Crystal; Symmetry; Case; Method; Remark; Result
Cu2Al2SeS3; C2; -; r2SCAN; -; "rigidity modulus 36 GPa; Young's modulus (Y) 95 GPa"
Sm5Bi4Te; I4/m; -; r²SCAN+rVV10; 100% if the elements aren't told apart; Wulff area fraction of the main facet family 67 %
ZrMnAs; Pnma; (001) surface; r²SCAN+rVV10; -; surface energy per unit area 1.9 J m⁻²
Sc3AgN; Pm-3m; -; r2SCAN; -; formation energy from the elements -1.0 eV/atom